Within r²SCAN, Hf substituting for Pa in Pa3Sb4 in I-43d (1 in 12) is found to have a lattice constant a of 9.111 Å, a mean distance from the doped site to its 8 nearest neighbours of 3.091 Å and a change in volume per atom of -1.067 %. Cd₄Mg₂Zn₂Se₃Te₅ in Pm was studied in GGA-PBE (remark: doubtful: it includes the strain energy of another functional's geometry), where its energy of mixing from Cd4Zn4Se3Te5 and Cd4Mg4Se3Te5 in the Pm structure equals 12.93 meV/atom.